{"formula": "diamond-cubic Ge", "sg": "Fd-3m", "case": "interstitial H, at the measured lattice, charge 0, spin 1/2, about D3d symmetry, nucleus: Ge with 4 Ge at 2.44 to 2.45 Å, 7.66 Å from the atom with the most spin, mean of 6 alike", "xc": "HSE06", "remark": "this charge is never the stable one; probably depends on the cell's size; the isotropic part lacks core polarization", "principal ⁷³Ge hyperfine value (smallest in size) [MHz]": -7.91, "principal ⁷³Ge hyperfine value (middle in size) [MHz]": -7.94, "principal ⁷³Ge hyperfine value (largest in size) [MHz]": -8.30}